Compound, System, Functional, Remark, Result
H-terminated Si(100)-(2×1) (one H per dimer atom), "band of the skeletal bend at N bonded to two C and Hf (mixed with the skeletal bend at Hf bonded to three N and Si; Hf-N stretch of N bonded to two C and Hf; the lower in wavenumber of 2 such; one mode per cell) at the reacting site after the step Si-H* + Hf(NEtMe)4 → Si-Hf(NEtMe)3* + HNEtMe, 1.2 nm² surface cell", DFT (PBEsol), "not checked against measurements; the product may have lower forms; rough, from few k-points", IR band intensity per simulation cell (sum over both field directions parallel to the surface) 13 km/mol
α-cristobalite SiO2(101) surface with 4.9 single silanol groups per nm², "band of the skeletal bend at CH bonded to two C and Hf (mixed with the bend of CH bonded to two C and Hf; skeletal bend at HfH bonded to five C, N and O; the higher in wavenumber of 2 such; 2 modes per cell) at the reacting site after the step O-Hf(C5H5)(NMe2)2* → O-HfH(C5H5)(NMe2)* + MeN=CH2 (earlier: HfCp(NMe2)3 binds at O-H and loses NMe2 as HNMe2), 1.6 nm² surface cell", r²SCAN+rVV10, not checked against measurements; the product may have lower forms, absolute IR intensity A per cell (E-field perpendicular to the surface) 3.3 km/mol
β-Si3N4(0001) with surface densities of 6.0 nm⁻² for NH2 and 6.0 nm⁻² for NH, "band of the symmetric C-H stretch of CH3 bonded to Si (2 modes per cell) at the reacting site after the step N-H* + SiMe2(NMe2)2 → N-SiMe2(NMe2)* + HNMe2, 1.5 nm² surface cell", DFT (PBEsol), not checked against measurements; the product may have lower forms, absolute IR intensity A per cell (E-field perpendicular to the surface) 4.9 km/mol